{"compound": "Fe7Pd", "space_group": "I4/mmm, tetragonal", "method": "HSE06", "remark": "doubtful: it includes the strain energy of another functional's geometry", "formation energy [eV/atom]": -0.04}